Calculated properties

compound & case & functional & remark & result \\
\hline
pristine Cu(111) & dichlorobis(cyclopentadienyl)hafnium adsorbed on a full inhibitor layer of acetic acid (bound by AcOH → C2H3O2* + ½ H2; 6.7 per nm²), 1.48 nm² surface unit cell, gas-phase pressure of 10 Pa & transition-state theory on r2SCAN+rVV10 & not checked against measurements; with estimated vibrations & log10 of the equilibrium fractional coverage by the intact molecule, ignoring reactions (250 °C) -10.6 \\
pristine W(110) & Hf(NO3)4 adsorbed on a full inhibitor layer of bis(dimethylamino)dimethylsilane (bound by SiMe2(NMe2)2 → SiC4H12N* + C2H6N*; 1.3 per nm²), 1.48 nm² surface unit cell, gas-phase pressure of 10 Pa & transition-state theory on optB88-vdW//r2SCAN+rVV10 & not checked against measurements; the adsorbed precursor is ionized, so this holds only at about one per cell; with estimated vibrations & log10 of the equilibrium fractional coverage by the intact molecule, ignoring reactions (250 °C) -3.7 \\
amorphous Ta2O5 with 4.7 OH per nm² & tricarbonyl(trimethylenemethane)ruthenium adsorbed on a full inhibitor layer of acetylacetone (enol) (bound by Hacac + OH* → C5H7O2* + H2O; 3.1 per nm²), less one molecule per cell,, 1.27 nm² cell, gas at 10 Pa & transition-state theory on optB88-vdW//r2SCAN+rVV10 & not checked against measurements; one patch of a glass that a learned potential made; the slab has a lower form; with estimated vibrations & log10 of the equilibrium fractional coverage by the intact molecule, ignoring reactions (250 °C) -4.1 \\
bare TiN(100) & MoCl5 adsorbed on a full inhibitor layer of 1-hexyne (bound by BuCCH → C6H9* + ½ H2; 5.6 per nm²), 1.78 nm² cell, gas at 10 Pa & transition-state theory on r2SCAN+rVV10 & not checked against measurements; it binds more strongly between the inhibitors; the adsorbed precursor is ionized, so this holds only at about one per cell; with estimated vibrations & log10 of the equilibrium fractional coverage by the intact molecule, ignoring reactions (400 °C) -4.6 \\